With r2SCAN with HSE06 band edges, we obtain for a Pb atom occupying a Bi lattice site in triclinic AgBi3O2(PO4)2 (P1, triclinic) (at (0.18, 0.59, 0.07), Wyckoff 1a) (remark: further charges may be stable) a (0/-1) charge transition level above the VBM of 1.11 eV and a (0/-1) charge transition level below the CBM of 2.61 eV.

With DD-RSH-CAM, we obtain for interstitial Li in tetragonal lithium scandium oxide (I41/amd, tetragonal) (remark: further charges may be stable) a (+1/0) charge transition level above the VBM of 7.06 eV and a (+1/0) charge transition level below the CBM of 0.40 eV.

Calculations on a vacancy on the Ca sublattice in monoclinic Ca4Nb2O9 (P21/c, monoclinic) (4e (0.41, 0.05, 0.16)) with r2SCAN with HSE06 band edges (remark: By its imaginary polar vibration the perfect crystal would distort at 0 K, and these numbers are for the undistorted form) yield a (-1/-2) charge transition level above the VBM of 1.47 eV and a (-1/-2) charge transition level below the CBM of 3.13 eV.

Calculations on Lu on Hf's site next to Ti on Hf's site in monoclinic HfO2 (P21/c) with DFT-HSE06 yield a (-1/-2) charge transition level above the VBM of 4.05 eV, a (-1/-2) charge transition level below the CBM of 1.63 eV, a (-2/-3) charge transition level above the VBM of 5.53 eV and a (-2/-3) charge transition level below the CBM of 0.15 eV.

Calculations on a S atom occupying a N lattice site in orthorhombic P4ON6 (Pnnm, orthorhombic) (Wyckoff site 8h, x = 0.18, y = 0.88, z = 0.3) with DFT-HSE06 yield a (+1/-1) charge transition level above the VBM of 3.29 eV and a (+1/-1) charge transition level below the CBM of 2.73 eV.

With DFT-HSE06, we obtain for an Al atom occupying a Ti lattice site in cubic Sr6TiO8 (Fm-3m, cubic) a (0/-1) charge transition level above the VBM of 0.89 eV and a (0/-1) charge transition level below the CBM of 3.85 eV.

With DFT-HSE06, we obtain for a vacancy on the O sublattice in α-quartz silicon(IV) oxide a (+2/0) charge transition level above the VBM of 2.45 eV, a (+2/0) charge transition level below the CBM of 5.33 eV, a (0/-1) charge transition level above the VBM of 7.75 eV and a (0/-1) charge transition level below the CBM of 0.04 eV.

With PBE0, we obtain for a Mg atom occupying a Ge lattice site in alpha-quartz germanium(IV) oxide a (-1/-2) charge transition level above the VBM of 3.22 eV.

With PBE0, we obtain for antisite Si on the Hf sublattice in hafnon (hafnium(IV) silicate) (remark: the host may rearrange around Si_Hf(+2)) a (+2/+1) charge transition level above the VBM of 0.78 eV.

Calculations on a vacancy of O next to interstitial H in alpha-Al2O3 (R-3c) with DFT-HSE06 yield a (-1/-3) charge transition level above the VBM of 7.80 eV and a (-1/-3) charge transition level below the CBM of 0.30 eV.

With DFT-HSE06, we obtain for F on Se's site in CuScHfSe4 (Imma) (site 8i at 0.24 0.25 0.01) (remark: further charges may be stable) a (+1/0) charge transition level above the VBM of 0.59 eV and a (+1/0) charge transition level below the CBM of 0.00 eV.

Calculations on a Nb atom occupying a W lattice site in scheelite strontium tungsten oxide with DFT-HSE06 (remark: further charges may be stable) yield a (+1/-1) charge transition level above the VBM of 1.50 eV and a (+1/-1) charge transition level below the CBM of 4.54 eV.